Simulation summary

PBEsol run on hafnium titanium molybdenum silicide HfTiMo2Si4 (C2/m, no. 12), (100) facet, 6.3 Å film finished: density of electronic states g(E) within roughly 0.2 eV on either side of the Fermi level = 0.676 states/eV per atom
r²SCAN+D4 run on lithium calcium magnesium silicide Li4CaMgSi2 (R3m, no. 160), (11-20) facet, 11.2 Å film finished: EA = 3.31 eV
PBE run on InAl4P3As2 (R3m, no. 160) finished: hole effective mass mh* harmonically averaged over directions = 0.304 mₑ, Hill shear modulus = 40.42 GPa, modulus of elasticity (Hill average) = 102.0 GPa, elastic modulus C11 = 132.2 GPa, elastic modulus C12 = 44.31 GPa
r²SCAN+SOC run on InBP2 (R3m, no. 160), (11-20) facet, 3.6 Å film (remark: doubtful: it includes the strain energy of another functional's geometry) finished: surface energy = 0.19 J/m^2
r²SCAN+D3(BJ) run on ZrTiP2Cl2, substitutional Ga on the Ti site (GaTi) in a sheet, 1 in 6 finished: theoretical width of the largest electronic gap close to EF = 1.195 eV, theoretical ε(lowest unoccupied) − ε(highest occupied) = 0.391 eV
MACE-MPA-0+D3(BJ) (machine-learned potential) run on Sn2S3Se (Cm, no. 8), atomically thin sheet, 1 layer finished: cleavage energy = 0.38 J/m^2
LDA run on In3PAsSb (Cm, no. 8), (010) facet, 6.5 Å film finished: E_vac − E_VBM = 5.06 eV
r2SCAN run on Y2PtZn (P4/mmm), Al substituting for Zn, 1 in 8 finished: substitutional energy = -0.09 eV
PBE run on WTeO6 (R-3), Ta substituting for Te, under +1% of biaxial strain in the (0001) plane (on the ordered crystal's own axes), 1 in 4 finished: length of lattice vector a = 5.223 Å, unit-cell parameter c = 13.35 Å, mean distance between the dopant and its 6 nearest neighbours = 1.969 Å, change in cell volume per atom = 1.273 %
PBE+D3(BJ) run on HfZr2S5Se (P3m1, no. 156), substitutional As on the Se site (AsSe), 1 in 4 finished: substitutional energy = 2.07 eV
PBE+D3(BJ) run on In4TeSe2S (P3m1, no. 156), substitutional Bi on the Te site (BiTe), 1 in 4 finished: length of lattice vector a = 4.034 Å, unit-cell parameter c = 17.12 Å, mean distance between the dopant and its 3 nearest neighbours = 2.930 Å, change in cell volume per atom = -0.609 %
WC run on vanadium(III) bromide, atomically thin sheet finished: E_vac − EF = 5.61 eV
PBEsol run on vacancy-ordered double perovskite rubidium hexachlorotellurate, neutral Cl interstitial (Cl_i), 36-atom cell finished: net spin magnetisation per cell = 1 μB, largest atomic spin magnetic moment = 0.364 μB
HSE06 run on K2SbNbO6 (Pmm2, no. 25), neutral missing Sb atom (VSb), 40-atom cell (remark: doubtful) finished: theoretical width of the largest electronic gap close to EF = 1.475 eV, net spin magnetisation per cell = 5 μB
PBE run on vanadium(II) fluoride (P42/mnm, no. 136), (001) facet, 6.6 Å film finished: average nearest-neighbour interatomic distance = 2.025 Å, slab thickness between the outermost nuclei = 4.833 Å, shortest interatomic distance d_min = 2.014 Å
LDA run on silver(I) chloride, thin (001)-oriented layer, about 11 Å thick, with Cu for the outermost Ag finished: EA = 5.27 eV